formula & case & method & remark & harmonic wavenumber [cm-1] \\
\hline
(101) surface of α-cristobalite SiO$_2$ with 4.9 Q³ silanols/nm² & band of the bend of OH bonded to Si (the highest in wavenumber of 3 such; one mode per cell) at the reacting site after the step Si-O-H* + HfCl4 → Si-O-HfCl3* + HCl (earlier: SiCl4 binds at O-H and loses Cl as HCl, then H2O replaces the grafted group's Cl with OH, releasing HCl (three times)), 1.6 nm² cell & rev-vdW-DF2 & such values missed their lab check in r2SCAN+rVV10; the product may have lower forms & 1178 \\